DFT results

formula & system & method & remark & segregation energy E(adatom-bearing top-layer site) − E(atomic layer 5) [eV] & ΔE(5 → 1, threefold site) for segregation between atomic layers (negative if favourable) [eV] & segregation energy E$_{seg}$ in the third atomic layer relative to the fifth (negative if favourable) [eV] \\
\hline
clean GaN(000$\bar{1}$) 2x2, Ga adatom model & neutral As atom on N's site, 1.05 nm² cell & RPBE//r²SCAN+rVV10 & r2SCAN+rVV10 missed its lab check & -2.51 & -2.29 & -1.64 \\